Calculated properties

At the HSE06 with independent particles level, BiCu2SbS4 in Pmn2_1, #31 (wavelength: 1550) shows an absorption coefficient at 1550 nm on HSE06's bands of 0 per μm and an electronic permittivity by independent particles on HSE06's bands of 10.14.